Simulation summary

We ran GGA-PBEsol on CsPS<sub>2</sub> (R-3m) and found that its min. optical phonon freq. at Γ (imag. as negative) is -130.2 cm-1.

We ran PET-OMat-S (machine-learned potential) on Ca2In3GaTe8 (Pm) and found that its min. optical phonon freq. at Γ (imag. as negative) is 22.09 cm-1.